With r2SCAN meta-GGA, we obtain for ordered Ca<sub>3</sub>Si<sub>0.5</sub>Ge<sub>0.5</sub>O (space group Imm2) a hole conductivity effective mass (directional harmonic mean) of 0.097 m₀, a highest Gamma-point phonon wavenumber of the calculated cell of 391.3 cm⁻¹ and an energy relative to the composition-weighted average of Ca<sub>3</sub>SiO and Ca<sub>3</sub>GeO in their Imma forms of 0.018 meV/atom.
With LAK, we obtain for In<sub>2</sub>NbO<sub>8</sub>V (space group P2) (remark: doubtful) a hole conductivity effective mass (directional harmonic mean) of 1.373 m₀.
Calculations on Ge3Si (space group P-4m2) (at 8 GPa) with LAK yield a hole conductivity effective mass (directional harmonic mean) of 0.162 m₀.
With HSE06 hybrid DFT, we obtain for AgAlGaKS<sub>4</sub> (space group I-4) a hole conductivity effective mass (directional harmonic mean) of 1.972 m₀, a G<sub>H</sub> of 7.60 GPa, an E<sub>VRH</sub> of 21.72 GPa, a highest Gamma-point phonon wavenumber of the calculated cell of 442.8 cm⁻¹, an energy relative to the composition-weighted average of KAgGa<sub>2</sub>S<sub>4</sub> and KAgAl<sub>2</sub>S<sub>4</sub> in their I-42m forms of 0.594 meV/atom and a ν<sub>H</sub> of 0.429.
With DFT (PBEsol), we obtain for Li<sub>3</sub>PSe<sub>4</sub> (space group P-43m) a hole conductivity effective mass (directional harmonic mean) of 1.662 m₀, a G<sub>H</sub> of 4.45 GPa, an E<sub>VRH</sub> of 11.50 GPa, a single-crystal elastic constant C11 of 21.27 GPa and a single-crystal elastic constant C12 of 3.22 GPa.
With vdW-DF2, we obtain for ordered IrAsTe<sub>0.5</sub>Se<sub>0.5</sub> (space group P2<sub>1</sub>) (remark: doubtful) a hole conductivity effective mass (directional harmonic mean) of 0.484 m₀.
Calculations on F<sub>4</sub>K<sub>2</sub>O<sub>2</sub>W (space group C2/m) with optB88-vdW (remark: doubtful) yield a hole conductivity effective mass (directional harmonic mean) of 5.744 m₀.
With r2SCAN meta-GGA, we obtain for AgCl<sub>4</sub>Li<sub>3</sub> (space group I-42m) (remark: doubtful) a hole conductivity effective mass (directional harmonic mean) of 2.731 m₀.
Calculations on F<sub>3</sub>GaK (space group P-1) with r2SCAN meta-GGA (remark: doubtful) yield a hole conductivity effective mass (directional harmonic mean) of 4.515 m₀.
With BEEF-vdW, we obtain for ordered Na<sub>0.25</sub>Li<sub>0.75</sub>Cl<sub>0.75</sub>Br<sub>0.25</sub> (space group Pm-3m) (remark: doubtful) a hole conductivity effective mass (directional harmonic mean) of 1.218 m₀.
Calculations on Pt<sub>2</sub>S<sub>2</sub>Se<sub>4</sub>Zr (space group C2/m) with r²SCAN+D3(BJ) yield a hole conductivity effective mass (directional harmonic mean) of 0.613 m₀.
Calculations on AsF<sub>2</sub>O<sub>6</sub>PSe (space group P3) with DFT-LDA yield a hole conductivity effective mass (directional harmonic mean) of 3.028 m₀.
With r2SCAN meta-GGA, we obtain for O<sub>4</sub>ScTa (space group I4<sub>1</sub>/amd) a hole conductivity effective mass (directional harmonic mean) of 1.799 m₀.
Calculations on Br<sub>3</sub>H<sub>3</sub>Hf<sub>3</sub>STe<sub>2</sub> (space group Cm) with r²SCAN+D3(BJ) yield a hole conductivity effective mass (directional harmonic mean) of 0.689 m₀, a highest Gamma-point phonon wavenumber of the calculated cell of 1198 cm⁻¹ and an energy relative to the composition-weighted average of HfSHBr and HfTeHBr in their R3m forms of 0.945 meV/atom.
With AK13, we obtain for Cl<sub>4</sub>CsRb<sub>2</sub>Tl (space group P2/m) (remark: doubtful) a hole conductivity effective mass (directional harmonic mean) of 3.534 m₀.
With r2SCAN meta-GGA, we obtain for AgCl<sub>6</sub>CsFrGa (space group F-43m) (remark: doubtful) a hole conductivity effective mass (directional harmonic mean) of 0.764 m₀.